Within DFT-PBEsol, Si₂GeC (P4̄m2) (remark: doubtful: the cell and its end members may not have kept one structure) is found to have an excess enthalpy over a mechanical mixture of F4̄3m SiC and F4̄3m SiGe of 406.9 meV per atom.